{"formula": "LuIBr", "sg": "P21/m", "xc": "rVV10", "formation enthalpy [eV per atom]": -1.5}
{"formula": "Pb4Zn4Se7Te", "sg": "P3m1", "xc": "DFT (PBEsol)", "formation enthalpy [eV per atom]": -0.4}
{"formula": "La2PdCdSb2O2", "sg": "P-4m2", "xc": "MACE-MPA-0 (machine-learned potential)", "formation enthalpy [eV per atom]": -1.9}
{"formula": "Pt3AuAs8", "sg": "R-3", "xc": "DFT (PBEsol)", "formation enthalpy [eV per atom]": -0.4}
{"formula": "MnCoLiAu6", "sg": "Cm", "xc": "SevenNet-0 (machine-learned potential)", "formation enthalpy [eV per atom]": -0.1}
{"formula": "SnGe4Si", "sg": "P3m1", "xc": "DFT (PBEsol)", "formation enthalpy [eV per atom]": 0.1}
{"formula": "Na2ZnSiSe4", "sg": "I-4", "xc": "PET-OMAD-S+D3(BJ) (machine-learned potential)", "remark": "doubtful: it relaxed to a cell whose proportions differ from the given one's by over 8%", "formation enthalpy [eV per atom]": -0.7}
{"formula": "TiSnS2Se2", "sg": "Cm", "xc": "TM", "remark": "doubtful: it includes the strain energy of another functional's geometry", "formation enthalpy [eV per atom]": -0.8}
{"formula": "Ti3TaCo4Ga4", "sg": "Pmm2", "xc": "DFT (PBEsol)", "formation enthalpy [eV per atom]": -0.3}
{"formula": "Co3Rh5", "sg": "P4/mmm", "xc": "PET-OMat-S (machine-learned potential)", "formation enthalpy [eV per atom]": 0.1}
{"formula": "Ba3CaCo2O8", "sg": "P-3m1", "xc": "MS-B86bl", "remark": "not the ground state; doubtful: it includes the strain energy of another functional's geometry", "formation enthalpy [eV per atom]": -1.9}
{"formula": "SrPbBi4O8", "sg": "Cm", "xc": "r2SCAN meta-GGA", "remark": "doubtful: it includes the strain energy of another functional's geometry", "formation enthalpy [eV per atom]": -1.6}
{"formula": "W2Mo2CrC5", "sg": "Cm", "xc": "PET-OMat-S (machine-learned potential)", "formation enthalpy [eV per atom]": -0.1}
{"formula": "Ga6PAs5", "sg": "R3", "xc": "SCAN", "remark": "doubtful: it includes the strain energy of another functional's geometry", "formation enthalpy [eV per atom]": -0.4}
{"formula": "Y3SiN", "sg": "Cmcm", "xc": "r2SCAN meta-GGA", "remark": "doubtful: it includes the strain energy of another functional's geometry", "formation enthalpy [eV per atom]": -1.1}
{"formula": "Ti3Al2Cu", "sg": "P-3m1", "xc": "r2SCAN meta-GGA", "formation enthalpy [eV per atom]": -0.3}